rev-vdW-DF2//r2SCAN+rVV10 predicts that the reaction GeH4 → GeH3* + H* (dissociative adsorption) on clean (0001) surface of Ru (1.01 nm² cell) (remark: not checked against measurements; other bonds change too) has a reaction energy relative to the separated reactants of -3.70 eV.

HSE06 (partly with r2SCAN force constants) + T-matrix and Boltzmann transport predicts that a W interstitial in diamond cubic silicon (neutral) (remark: the same calculation in r2SCAN missed its lab check; from a small supercell, whose images affect the defect strongly) has a phonon thermal conductivity at 300 K and a defect density of 1 × 10¹⁷ cm⁻³ of 172 W/m·K, a lattice component of the thermal conductivity at 300 K with 1 × 10¹⁸ defects per cm³ of 162 W/m·K, a lattice thermal conductivity (LTC) with 1 × 10^19 defects/cm^3 at T = 300 K of 116 W/m·K and a lattice thermal conductivity at 300 K for a defect concentration of 1 × 10²⁰ cm⁻³ of 48.7 W/m·K.

CCSD(T)//ωB97X-D3(BJ) gives the gas-phase ion-pair formation e⁻ + HfCl2(NMe2) → HfCl2⁺ + NMe2⁻ + e⁻ (remark: not checked against measurements) a thermochemical threshold at 0 K of 11.21 eV.

PBE0-D3(BJ)/SMD//B3LYP-D4 gives the aqueous cleavage of the Si-O bond of Si(OCH2CH3)3-OCH2CH3 by water (3 further explicit waters, in pure water, associative path) (remark: this method missed its lab check; in ωB97M-V/SMD it lies below a neighboring minimum, so is no barrier from that side) a Gibbs free energy of TS2 (2 H transfers) relative to the separated reactants at 25 °C of 91.1 kJ mol⁻¹ and a relative Gibbs energy of transition state 3 (Si-O cleavage and 2 H transfers, separated reactants = 0, 25 °C) of 91.6 kJ mol⁻¹.